Calculated properties

1. α-cristobalite SiO2(101) at a hydroxyl coverage of 4.9 nm⁻² (one OH per silanol Si), reaction Sn-O-H* + SiCl4 → Sn-O-SiCl3* + HCl (next cycle's ligand exchange; following O-H* + SnCl4 → O-SnCl3* + HCl and then O-SnCl3* + H2O → O-SnCl2(OH)* + HCl and then O-SnCl2(OH)* + H2O → O-SnCl(OH)2* + HCl and then O-SnCl(OH)2* + H2O → O-Sn(OH)3* + HCl; the grafted Sn is bonded to one O and one OH of the surface), 1.63 nm² cell: r2SCAN+rVV10 (remark: the starting surface has a lower form) length of the new Si-O bond in the product 1.59 Å